Simulation summary

| Crystal | Space group | Case | Method | Remark | Result |
|---|---|---|---|---|---|
| GaPt₃Er₄ | Pmm2 | - | r²SCAN | - | crystal density 12.73 g/cm³; energy relative to competing phases 13 meV atom⁻¹; electronic DOS g(EF) 0.60 per eV per atom |
| BiMg₂₃La₆ | Fm3̄m | - | r2SCAN, Reuss's bound at 300 K | - | BR (300 K, r2SCAN) 37.4 GPa |
| Cu3In | P63/mmc | - | r²SCAN | - | bulk modulus B0 124 GPa |
| HfGeO4 | I41/a | - | r²SCAN | - | crystal density 8.44 g/cm³; energy relative to competing phases -18 meV atom⁻¹; atomisation energy per atom 6.43 eV/atom |
| Re₂CrBa₄LiO₁₂ | R3̄m | - | r2SCAN+U | - | bulk modulus B0 128 GPa |
| Y₃CaO₂N₂ | I4/mmm | - | r2SCAN, for the best-conducting or the mean polarisation | - | lowest plasmon excitation energy (polarization-averaged or polarized along the best-conducting direction) 2.00 eV |
| BaPtO3 | P63cm | - | HSE06 | - | atomic volume 15.5 Å^3/atom |
| Se₂S | P2/c | - | r2SCAN, without spin-orbit coupling, averaged at 300 K, over all directions | - | mean hole effective mass mh* 1.02 m0 |
| HgMg₃Te₄ | I4̄2m | - | r2SCAN+rVV10 | - | E_form -0.80 eV/atom |
| Zn₄MgO₅ | I4̄ | - | r²SCAN | - | shear modulus μ 43 GPa; E-modulus 117 GPa |
| LiBO₂ | I4̄2d | temperature: 300 | r²SCAN | - | lattice thermal conductivity κL in the c direction at room temperature from the phonon BTE with the r2SCAN functional 37.85 W/(m·K) |
| Zn₂GeSiAs₄ | I4̄ | carriers: electrons | PBEsol, with the gap widened to HSE06's | - | ε∞ (scissor-corrected to the HSE06 gap) 11.6; ε_static (Eg widened to the HSE06 value) 13.3 |
| InMg₂AgS₄ | Cmmm | - | r²SCAN | - | theoretical Eg^dir 0.27 eV |
| Ni3Be5 | Im-3m | - | r²SCAN | - | atomic volume 8.6 Å^3/atom |
| Au₄LiNa | F4̄3m | - | r²SCAN | - | crystal density 11.54 g/cm³; energy relative to competing phases 44 meV atom⁻¹; atomisation energy per atom 3.07 eV/atom; electronic DOS g(EF) 0.27 per eV per atom |
| Nb₂MgO₄ | P3̄m1 | - | r2SCAN+rVV10 | - | E_form -2.57 eV/atom |
| Ta₂Dy₂Pb₃CaO₁₂ | Pc | - | r²SCAN | 4f levels left out | theoretical Eg^dir 3.74 eV |
| Cd₃MgSb₈ | C222 | temperature: 300 | Boltzmann equation in r2SCAN+rVV10 | - | average lattice thermal conductivity at room temperature from the Boltzmann transport equation with r2SCAN 1.46 W/(m·K); lattice contribution to the thermal conductivity along the least conducting axis at room temperature, calculated by solving the BTE with the r²SCAN functional 1.14 W/(m·K); lattice thermal conductivity anisotropy ratio κ_max/κ_min at room temperature (BTE, r2SCAN) 1.67; average relative linewidth ⟨Γ/ω⟩ at room temperature from the r2SCAN phonon Boltzmann equation 2.30 %; off-diagonal share of the lattice thermal conductivity at room temperature from r2SCAN Boltzmann transport 6.68 % |
| Na2InBO4 | I-4 | - | r²SCAN | - | atomic volume 11.8 Å^3/atom |
| K2NiTiO4 | Pca21 | - | r2SCAN+U | - | theoretical band gap 3.06 eV |
| PbS2 | C2/c | - | r2SCAN+rVV10 | - | E_form -0.36 eV/atom |
| SiPN₃ | P2₁ | - | r²SCAN | - | magnetic moment 0.00 μB per atom |
| LiSbO₂ | Pbcn | - | r2SCAN+rVV10 | - | E_form -1.77 eV/atom |
| Ni₄Zr₅P₄ | I4/m | - | r2SCAN with the coupling to phonons | - | Sommerfeld coefficient γ (r2SCAN, SOC-corrected where applicable) 27.45 mJ/(mol K²) |
| TaCrLu₂O₇ | Imma | - | r2SCAN+U | - | magnetic moment 0.00 μB per atom |
| orthorhombic CuGeO₃ | Pmma | - | r2SCAN+U+rVV10 | - | E_form -1.45 eV/atom |
| Nb2VO4 | Pnnm | (101) surface | r2SCAN+U | - | surface energy σ 1.81 J m-2 |
| Mo₃NaO₈ | Amm2 | - | r²SCAN | - | magnetic moment 0.00 μB per atom |
| CdSb₂ | P2₁/c | - | perturbation theory (r2SCAN) | - | high-frequency dielectric constant ε∞ used in the AMSET calculation 13.3 |
| CsFe4Te4 | Pmmm | - | r²SCAN | - | E_form -0.36 eV/atom |
| AlBSe₃ | Cc | - | r2SCAN+D4 | - | shear modulus μ 31 GPa; E-modulus 77 GPa |
| IrAgS₂ | R3m | - | HSE06 | - | atomic volume 18.5 Å^3/atom |